Simulation summary

[SCAN] AgSbBr4 (space group P2/m) (remark: doubtful: it includes the strain energy of another functional's geometry): formation energy per atom = -0.67 eV/atom
[r²SCAN+rVV10] Pd2Pt2GeSi3 (space group Pm, no. 6) (remark: doubtful: it includes the strain energy of another functional's geometry): formation energy per atom = -0.58 eV/atom
[PBE] NiPdPtCo (space group P4mm, no. 99) (remark: doubtful: it includes the strain energy of another functional's geometry): formation energy per atom = -0.01 eV/atom
[PBEsol] ZrHfSiGeO8 (space group I-4m2, no. 119): formation energy per atom = -2.90 eV/atom
[PBEsol] SnAgIn2Au (space group Amm2, no. 38): formation energy per atom = -0.02 eV/atom
[LDA] In2GaTe4 (space group P3m1): formation energy per atom = -0.20 eV/atom
[LDA] Sn4Ni4AuAg (space group Pm, no. 6): formation energy per atom = -0.23 eV/atom
[PET-OMat-S (machine-learned potential)] Zr3HfN4 (space group Pm-3m, no. 221): formation energy per atom = -1.81 eV/atom
[PET-OMAD-S (machine-learned potential)] Ru2ZrHfSb2 (space group R3m, no. 160): formation energy per atom = -0.56 eV/atom
[SevenNet-l3i5 (machine-learned potential)] SnHf2SiO8 (space group Imm2): formation energy per atom = -2.72 eV/atom
[PBE] NbScB2 (space group Pmn21, no. 31): formation energy per atom = -0.62 eV/atom
[LDA] Nb8C3N3 (space group C222, no. 21): formation energy per atom = -0.98 eV/atom
[PBE+D3] CdZn3Cl6Br2 (space group P3m1, no. 156) (remark: doubtful: it includes the strain energy of another functional's geometry): formation energy per atom = -1.09 eV/atom
[BLYP] NbP (space group I41md, no. 109) (remark: doubtful: it includes the strain energy of another functional's geometry): formation energy per atom = -0.85 eV/atom
[PBE+D3(BJ)] Sr2CuO2I2 (space group I4/mmm), sheet, 1 layer: formation energy per atom = -1.88 eV/atom
[PBE] MoWS4 (space group Cmmm, no. 65) (remark: doubtful: it includes the strain energy of another functional's geometry): formation energy per atom = -0.45 eV/atom
[revPBE] TaScO4 (space group Pc, no. 7) (remark: doubtful: it includes the strain energy of another functional's geometry): formation energy per atom = -2.98 eV/atom
[LDA] SnTiSrBaO6 (space group Pmmm, no. 47) (remark: doubtful: it includes the strain energy of another functional's geometry): formation energy per atom = -3.06 eV/atom
[PBE] GaAl2InO6 (space group Cm, no. 8) (remark: doubtful: it includes the strain energy of another functional's geometry): formation energy per atom = -2.27 eV/atom
[MS2] ZrTi2HfO8 (space group P422, no. 89): formation energy per atom = -3.41 eV/atom
[AM05] ScKRb2H6 (space group Fm-3m, no. 225) (remark: doubtful: it includes the strain energy of another functional's geometry): formation energy per atom = -0.23 eV/atom
[rev-vdW-DF2] InAlTl2Se4 (space group I-42m, no. 121): formation energy per atom = -0.66 eV/atom
[PBE] BiTlF4 (space group P-421m, no. 113): formation energy per atom = -2.22 eV/atom
[PBE+D3(BJ)] Sb2Te3 (space group R-3m, no. 166): formation energy per atom = -0.13 eV/atom [experiment: formation enthalpy -57 kJ/mol (trigonal)]
[PET-OMat-S (machine-learned potential)] LiAg2 (space group P-3m1): formation energy per atom = -0.13 eV/atom
[LDA] SnGeS3Se (space group C2/m, no. 12): formation energy per atom = -0.36 eV/atom
[PBE] AgInNa2H4O4 (space group I-42m, no. 121): formation energy per atom = -0.93 eV/atom
[r2SCAN] VRuNb2O8 (space group Immm) (remark: doubtful: it includes the strain energy of another functional's geometry): formation energy per atom = -2.45 eV/atom
[PBE] Mn3Sn (space group P63/mmc): formation energy per atom = 0.11 eV/atom
[PET-MAD-S 1.6+D3(BJ) (machine-learned potential)] HfSSe (space group P3m1, no. 156): formation energy per atom = -1.72 eV/atom
[SevenNet-0 (machine-learned potential)] Sc2SeTe2 (space group R-3m, no. 166) (remark: doubtful: it includes the strain energy of another functional's geometry): formation energy per atom = -1.39 eV/atom
[MACE-MPA-0+D3(BJ) (machine-learned potential)] AlInO3 (space group Cm, no. 8): formation energy per atom = -2.36 eV/atom